near-interface C dangling bond (top-layer C_Si, three C–C back bonds) in model 4 of polar-face 4H-SiC/SiO₂, 0.9 Å into the 4H-SiC from interface 1, the Si face, (0001), of 4H-SiC against SiO2, total charge 0, reaction: C-H + H′2 → C-H′ + HH′ by HSE06 + transition-state theory with a kT/h prefactor (remark: one path at one site in one model; this method missed its lab check) -> log10 of the zero-point-corrected forward rate per second (at 125 °C) -39.9, log10 of the zero-point-corrected forward rate per second (at 400 °C) -18.1, log10 of the zero-point-corrected reverse rate per second (at 125 °C) -39.9, log10 of the zero-point-corrected reverse rate per second (at 400 °C) -18.1
O vacancy near an interface of the HfO₂/SiO₂/Si(001) stack, 0.3 Å into the Si from interface 1, the upper (001) face of Si against SiO2, total charge 0, reaction: Si-Si + HF → Si-F + H-Si by HSE06 + transition-state theory with a kT/h prefactor (remark: one path at one site in one model; more than one step, with one saddle converged; not checked against measurements) -> log10 of the zero-point-corrected forward rate per second (at 125 °C) -2.0, log10 of the zero-point-corrected forward rate per second (at 400 °C) 4.3, log10 of the zero-point-corrected reverse rate per second (at 125 °C) -8.1, log10 of the zero-point-corrected reverse rate per second (at 400 °C) 0.7
O vacancy in the near-interface region of SiO₂ on polar-face Al₀.₂₅Ga₀.₇₅N, 1.0 Å into the amorphous SiO2 from interface 1, the metal face, (0001), of Al0.25Ga0.75N against SiO2, total charge 0, reaction: the O vacancy + H2 → 2 H on its cations by RPBE + transition-state theory with a kT/h prefactor (remark: one path at one site in one model; the reactants have a lower arrangement; not checked against measurements) -> log10 of the zero-point-corrected forward rate per second (at 125 °C) 8.2, log10 of the zero-point-corrected forward rate per second (at 400 °C) 10.4
a Si dangling bond (backed by two N and one O) near the interface of Si4O5N2 on Si(001), 1.9 Å into the amorphous Si4O5N2 from interface 1, total charge +1, reaction: Si-H + H on an anion → bare Si + H2 by r2SCAN + transition-state theory with a kT/h prefactor (remark: one path at one site in one model; the bonds that change differ from those named; the reactants have a lower arrangement; not checked against measurements) -> log10 of the zero-point-corrected forward rate per second (at 125 °C) 4.5, log10 of the zero-point-corrected forward rate per second (at 400 °C) 8.2
SiO₂ on (001) silicon, Si dangling bond (backed by three Si, a model of the Pb1 centre) near the interface, 0.6 Å into the Si from interface 2, total charge 0, reaction: Si-H + H2O → Si-OH + H2 by HISS + transition-state theory with a kT/h prefactor (remark: one path at one site in one model; not checked against measurements) -> log10 of the zero-point-corrected forward rate per second (at 125 °C) -5.5, log10 of the zero-point-corrected forward rate per second (at 400 °C) 2.2
near-interface Ga dangling bond with three N back-bonds at SiO₂ on both polar faces of GaN, 0.7 Å into the GaN from interface 1, the Ga face, (0001), of GaN against SiO2, total charge 0, reaction: Ga-H + HF → Ga-F + H2 by r2SCAN + transition-state theory with a kT/h prefactor (remark: one path at one site in one model; the H2 is bound to the site; an end point may not be fully relaxed; more than one step, with one saddle converged; not checked against measurements) -> log10 of the zero-point-corrected forward rate per second (at 125 °C) 9.5, log10 of the zero-point-corrected forward rate per second (at 400 °C) 11.1
Si dangling bond back-bonded to three C atoms near the Al₂O₃/4H-SiC(0001) interface, 0.8 Å into the 4H-SiC from interface 1, the Si face, (0001), of 4H-SiC against Al2O3, total charge 0, reaction: Si• + H2 → Si-H + H by RPBE + transition-state theory with a kT/h prefactor (remark: one path at one site in one model; the same calculation in HSE06 missed its lab check) -> log10 of the zero-point-corrected forward rate per second (at 125 °C) 6.2, log10 of the zero-point-corrected forward rate per second (at 400 °C) 9.2
a regular Hf-O bond near the interface of amorphous HfO2 on amorphous InGaZn4O7, 1.7 Å into the amorphous HfO2 from interface 2, total charge 0, reaction: among the atoms of Hf-O + HF, a step that breaks In-F, Zn-F, Hf-O, Hf-O and O-H and forms Zn-O, O-H, Hf-F and Hf-F by r2SCAN+rVV10 + transition-state theory with a kT/h prefactor (remark: one path at one site in one model; a more direct path may be much lower; may include a change elsewhere in the stack; not checked against measurements) -> log10 of the zero-point-corrected forward rate per second (at 125 °C) -11.4, log10 of the zero-point-corrected forward rate per second (at 400 °C) -1.2, log10 of the zero-point-corrected reverse rate per second (at 125 °C) 1.0, log10 of the zero-point-corrected reverse rate per second (at 400 °C) 6.1